DFT results

Formula & Case & Functional & Remark & IR intensity loss per cell (equivalent single line of the same peak height) [km/mol] \\
\hline
α-quartz SiO2(0001) covered with geminal silanols at a density of 9.7 nm⁻² & loss peak (mostly the O-H stretch of hydrogen-bonded OH bonded to Si) in the infrared difference spectrum (after less before, reacting groups only, field normal to the surface, 20 cm-1 line width) of the step O-H* + SiMe3(NMe2) → O-SiMe3* + HNMe2, slab model with a cell area of 1.4 nm² & r2SCAN+rVV10 & not checked against measurements; the product may have lower forms & 12 \\
OH-terminated Si(111) (one OH per surface Si atom) & loss peak (mostly the O-H stretch of OH bonded to Si) in the infrared difference spectrum (after less before, reacting groups only, field normal to the surface, 20 cm-1 line width) of the step O-H* + SiMe3(NMe2) → O-SiMe3* + HNMe2, slab model with a cell area of 1.2 nm² & r2SCAN+rVV10 & not checked against measurements; an idealized termination; the product may have lower forms & 46 \\
bare Mo(110) surface & loss peak (mostly the umbrella of CH3 bonded to three Mo) in the infrared difference spectrum (after less before, reacting groups only, field normal to the surface, 20 cm-1 line width) of the step Me* → CH2* + H* (earlier: Me is adsorbed alone), slab model with a cell area of 1.1 nm² & r2SCAN+rVV10 & not checked against measurements; the product may have lower forms & 18 \\
InGaZnO4 (amorphous, surface OH: 6.9 nm⁻²) & loss peak (mostly the O-H stretch of hydrogen-bonded OH bonded to Al and In) in the infrared difference spectrum (after less before, reacting groups only, field normal to the surface, 20 cm-1 line width) of the step O-H* + O-AlCl2* → (O)2AlCl* + HCl (earlier: AlCl3 monomer binds at O-H and loses Cl as HCl), slab model with a cell area of 1.2 nm² & r2SCAN+rVV10 & not checked against measurements; one small patch, and a learned potential made the glass; other bonds also changed, which the equation doesn't show; the product may have lower forms & 210 \\
hydroxylated (-111) face of monoclinic-phase HfO2 with singly coordinated OH at 2.3 nm⁻² and bridging OH at 2.3 nm⁻² & loss peak (mostly the O-H stretch of hydrogen-bonded OH bonded to two Hf) in the infrared difference spectrum (after less before, reacting groups only, field normal to the surface, 20 cm-1 line width) of the step O-H* + RuCp2 → O-Ru(C5H5)* + CpH, slab model with a cell area of 1.3 nm² & r2SCAN+rVV10 & not checked against measurements; the product may have lower forms & 35 \\